| Formula | Space group | System | Method | Theoretical bandgap energy [eV] | measured |
|---|---|---|---|---|---|
| Al5N2P2As | I-4m2 | - | r2SCAN | 0.00 | - |
| Mg2Ge2P3As | Pm | -3% uniaxial strain along [001], other dimensions held | r2SCAN | 0.00 | - |
| C2H6Zn | P2_1/c | - | r2SCAN+D3(BJ) | 4.72 | - |
| MnSnS4 | P2/m | AFM stacking of FM (001) layers | rev-vdW-DF2 | 0.00 | - |
| calcite-type gallium orthoborate | - | - | HSE06 | 6.24 | - |
| Sr3PbO4 | Pm-3m | - | HSE03 | 2.03 | - |
| GaAlNP | Pmn2_1 | - | CAM-B3LYP | 3.31 | - |
| Pb3ZrTiRuO9 | Amm2 | +2.4% biaxial strain in the (100) plane | r2SCAN+rVV10 | 0.00 | - |
| NiCuAl | Imma | - | PBEsol+DMFT | 0.00 | - |
| Ni2Si | Pnma | -2.25% biaxial strain in the (100) plane, other dimensions held | mBEEF | 0.00 | unstrained Ni2Si (Pnma): band gap 0 eV (metallic, no gap) |
| dizirconium silicide | P4/nmm | - | HSE06 | 0.00 | Zr2Si (tetragonal, I4/mcm): band gap 0 eV (metallic, no gap) |
| Zr2TaS5Te | Cm | +0.5% biaxial strain in the (001) plane | HSE06+D3(BJ) | 0.00 | - |